According to transition-state theory with Eckart tunneling on r2SCAN-D4//ωB97X-D3(BJ), the gas-phase reaction Si(CH3)3(OCH3) + SiH(OSiH3)3 → SiH(CH3)3 + Si(OCH3)(OSiH3)3 (second reactant: a molecular model of a hydride; surface modeled: silica) (remark: not checked against measurements) has a log10 k at 100 °C (high-pressure limit, k in cm³ molecule⁻¹ s⁻¹) of -31.1, a log10 k at 200 °C (high-pressure limit, k in cm³ molecule⁻¹ s⁻¹) of -28.1, a log10 k at 300 °C (high-pressure limit, k in cm³ molecule⁻¹ s⁻¹) of -26.1 and a log10 k at 400 °C (high-pressure limit, k in cm³ molecule⁻¹ s⁻¹) of -24.6. At the transition-state theory with Eckart tunneling on PW6B95-D3(BJ)//ωB97X-D3(BJ) level, the Ir(CO)4 + H2 abstraction channel of the gas-phase H + IrH(CO)4 reaction (remark: not checked against measurements; strong spin-orbit coupling is left out) shows a log10 k at 100 °C (high-pressure limit, k in cm³ molecule⁻¹ s⁻¹) of -10.6, a log10 k at 200 °C (high-pressure limit, k in cm³ molecule⁻¹ s⁻¹) of -10.5, a log10 k at 300 °C (high-pressure limit, k in cm³ molecule⁻¹ s⁻¹) of -10.4 and a log10 k at 400 °C (high-pressure limit, k in cm³ molecule⁻¹ s⁻¹) of -10.3. According to transition-state theory with Eckart tunneling on PBE0-D3(BJ)//ωB97X-D3(BJ), the gas-phase silylation SiH(N(CH3)2)3 + SiH4 → CH3N(CH3)Si(N(CH3)2)(SiH3)N(CH3)CH3 + H2 (remark: not checked against measurements) has a log10 k at 100 °C (high-pressure limit, k in cm³ molecule⁻¹ s⁻¹) of -49.3, a log10 k at 200 °C (high-pressure limit, k in cm³ molecule⁻¹ s⁻¹) of -42.0, a log10 k at 300 °C (high-pressure limit, k in cm³ molecule⁻¹ s⁻¹) of -37.0 and a log10 k at 400 °C (high-pressure limit, k in cm³ molecule⁻¹ s⁻¹) of -33.5. At the transition-state theory with Eckart tunneling on PW6B95-D3(BJ)//ωB97X-D3(BJ) level, the gas-phase reaction MoOF4 + Si(OH)(NH2)3 → MoO(OSi(NH2)3)F3 + HF (second reactant: a molecular model of a silanol on nitride; surface modeled: silicon nitride) (remark: not checked against measurements) shows a log10 k at 100 °C (high-pressure limit, k in cm³ molecule⁻¹ s⁻¹) of -15.5, a log10 k at 200 °C (high-pressure limit, k in cm³ molecule⁻¹ s⁻¹) of -15.5, a log10 k at 300 °C (high-pressure limit, k in cm³ molecule⁻¹ s⁻¹) of -15.5 and a log10 k at 400 °C (high-pressure limit, k in cm³ molecule⁻¹ s⁻¹) of -15.5. According to transition-state theory with Eckart tunneling on PBE0-D3(BJ)//ωB97X-D3(BJ), gas-phase silyl group transfer between SiCl4 and SiHCl3 producing Si2Cl6 and HCl (remark: not checked against measurements) has a log10 k at 100 °C (high-pressure limit, k in cm³ molecule⁻¹ s⁻¹) of -51.4, a log10 k at 200 °C (high-pressure limit, k in cm³ molecule⁻¹ s⁻¹) of -43.6, a log10 k at 300 °C (high-pressure limit, k in cm³ molecule⁻¹ s⁻¹) of -38.5 and a log10 k at 400 °C (high-pressure limit, k in cm³ molecule⁻¹ s⁻¹) of -34.9. At the transition-state theory with Eckart tunneling on PW6B95-D3(BJ)//ωB97X-D3(BJ) level, the gas-phase ligand exchange Nb((CH3)3CN)(N(CH3)2)3 + BH3 → NbH((CH3)3CN)(N(CH3)2)2 + BH2N(CH3)2 (remark: not checked against measurements; in ωB97M-V at 300 °C it's limited by collisions, so only an upper bound; overstated, as the saddle lies below the reactants; a second search found a slower path, over a saddle) shows a log10 k at 100 °C (high-pressure limit, k in cm³ molecule⁻¹ s⁻¹) of -9.2, a log10 k at 200 °C (high-pressure limit, k in cm³ molecule⁻¹ s⁻¹) of -9.2, a log10 k at 300 °C (high-pressure limit, k in cm³ molecule⁻¹ s⁻¹) of -9.1 and a log10 k at 400 °C (high-pressure limit, k in cm³ molecule⁻¹ s⁻¹) of -9.1. At the transition-state theory with Eckart tunneling on PW6B95-D3(BJ)//ωB97X-D3(BJ) level, the gas-phase formation of MoHCl3 and SiCl(CH3)3 from MoCl4 and SiH(CH3)3 via ligand exchange (remark: not checked against measurements) shows a log10 k at 100 °C (high-pressure limit, k in cm³ molecule⁻¹ s⁻¹) of -24.2, a log10 k at 200 °C (high-pressure limit, k in cm³ molecule⁻¹ s⁻¹) of -22.3, a log10 k at 300 °C (high-pressure limit, k in cm³ molecule⁻¹ s⁻¹) of -21.0 and a log10 k at 400 °C (high-pressure limit, k in cm³ molecule⁻¹ s⁻¹) of -20.0. At the transition-state theory with Eckart tunneling on PBE0-D3(BJ)//ωB97X-D3(BJ) level, the Cu(acac)2 + AlH3 → CuH(acac) + AlH2(acac) ligand-transfer reaction in the gas phase (acac: acetylacetonate) (remark: not checked against measurements; in ωB97M-V at 300 °C it's limited by collisions, so only an upper bound; a far lower saddle may exist; overstated, as the saddle lies below the reactants) shows a log10 k at 100 °C (high-pressure limit, k in cm³ molecule⁻¹ s⁻¹) of -9.4, a log10 k at 200 °C (high-pressure limit, k in cm³ molecule⁻¹ s⁻¹) of -9.3, a log10 k at 300 °C (high-pressure limit, k in cm³ molecule⁻¹ s⁻¹) of -9.3 and a log10 k at 400 °C (high-pressure limit, k in cm³ molecule⁻¹ s⁻¹) of -9.2. At the transition-state theory with Eckart tunneling on r2SCAN-D4//ωB97X-D3(BJ) level, the gas-phase abstraction Al(CH3)3 + CH3 → Al(CH2)(CH3)2 + CH4 shows a log10 k at 100 °C (high-pressure limit, k in cm³ molecule⁻¹ s⁻¹) of -16.1, a log10 k at 200 °C (high-pressure limit, k in cm³ molecule⁻¹ s⁻¹) of -15.4, a log10 k at 300 °C (high-pressure limit, k in cm³ molecule⁻¹ s⁻¹) of -14.9 and a log10 k at 400 °C (high-pressure limit, k in cm³ molecule⁻¹ s⁻¹) of -14.5. According to transition-state theory with Eckart tunneling on PBE0-D3(BJ)//ωB97X-D3(BJ), the gas-phase abstraction Rh(Me-amd)(CO)2 + OH → Rh(CH3NC(CH2)NCH3)(CO)2 + H2O (Me-amd: N,N'-dimethylacetamidinate) (remark: not checked against measurements; overstated, as the saddle lies below the reactants) has a log10 k at 100 °C (high-pressure limit, k in cm³ molecule⁻¹ s⁻¹) of -11.6, a log10 k at 200 °C (high-pressure limit, k in cm³ molecule⁻¹ s⁻¹) of -12.2, a log10 k at 300 °C (high-pressure limit, k in cm³ molecule⁻¹ s⁻¹) of -12.6 and a log10 k at 400 °C (high-pressure limit, k in cm³ molecule⁻¹ s⁻¹) of -12.8. At the transition-state theory with Eckart tunneling on r2SCAN-D4//ωB97X-D3(BJ) level, the gas-phase formation of SiH(CH3)3 and SiH3SiH2Cl from SiCl(CH3)3 and Si2H6 via ligand exchange (remark: not checked against measurements) shows a log10 k at 100 °C (high-pressure limit, k in cm³ molecule⁻¹ s⁻¹) of -39.5, a log10 k at 200 °C (high-pressure limit, k in cm³ molecule⁻¹ s⁻¹) of -34.2, a log10 k at 300 °C (high-pressure limit, k in cm³ molecule⁻¹ s⁻¹) of -30.7 and a log10 k at 400 °C (high-pressure limit, k in cm³ molecule⁻¹ s⁻¹) of -28.2. According to transition-state theory with Eckart tunneling on r2SCAN-D4//ωB97X-D3(BJ), the NbCl4 + HCl abstraction channel of the gas-phase H + NbCl5 reaction (remark: not checked against measurements) has a log10 k at 100 °C (high-pressure limit, k in cm³ molecule⁻¹ s⁻¹) of -9.1, a log10 k at 200 °C (high-pressure limit, k in cm³ molecule⁻¹ s⁻¹) of -9.2, a log10 k at 300 °C (high-pressure limit, k in cm³ molecule⁻¹ s⁻¹) of -9.3 and a log10 k at 400 °C (high-pressure limit, k in cm³ molecule⁻¹ s⁻¹) of -9.3.